Computed values

Ti2Al3Pt3 (R-3m) (1 + 1 superlattice) was studied in HSE, where its calculated energy gap equals 0.0 eV.
Within HSE, CuAgP2N4 (I-4) (1 + 1 superlattice) is found to have a density ρ of 5.823 g/cc, a mean NN distance of 1.792 Å, a lattice constant a of 4.686 Å, a unit-cell edge length c of 7.517 Å, an average distance d_avg from Cu to the 4 nearest atoms of 2.235 Å and an average distance d_avg from Ag to the 4 nearest atoms of 2.294 Å.
ZrPdCuIn (P4_2/mmc) was studied in optPBE-vdW, where its mean atomic volume equals 18 A^3/atom.
Within r2SCAN+D3(BJ), a freestanding sheet of TaS2 (two layers, parallel, S over S) is found to have a lattice constant a of 3.325 Å, a mean NN distance of 2.468 Å, a vertical height h between the lowest and highest atoms of 9.742 Å and an interlayer separation d (center to center) of 6.636 Å.
BaAuSi (P-6m2) was studied in r2SCAN+D3(BJ), where its electronic density of states near the Fermi level (within about 0.4 eV) equals 0.655 states/eV per atom.
TaMoC2 (P-6m2) (3 + 3 superlattice) was studied in MS-PBEl, where its electronic density of states near the Fermi level (within about 0.4 eV) equals 0.487 states/eV per atom.
ZrPtCuIn (P42/mmc) was studied in MACE-MPA-0 (machine-learned potential), where its B0 equals 138 GPa.
HfTiGe (P4/mbm) (1 + 1 superlattice) was studied in DFT-LDA, where its mean atomic volume equals 17 A^3/atom.
Within GGA-PBEsol, CaCuAuSn2 (P2/m) (1 + 1 superlattice) is found to have a B0 of 70 GPa.
A sheet of HfSSe (two layers, turned 180°, Se over S) was studied in PBE0@PBE (remark: doubtful), where its CBM depth below vacuum equals 4.3 eV.
AlVO4 (Fd-3m) was studied in HSE, where its calculated energy gap equals 4.5 eV.
Within MACE-MPA-0 (machine-learned potential), SrSbO2Cl (P2_1/m) is found to have a Voigt–Reuss–Hill shear modulus of 19.51 GPa, an isotropic Young's modulus in the Voigt–Reuss–Hill (VRH) scheme of 48.92 GPa, a νH of 0.254, a longitudinal sound speed in the polycrystalline material of 3.739 km/s, a polycrystalline transverse sound velocity of 2.148 km/s and a θD from elastic constants of 254.5 K.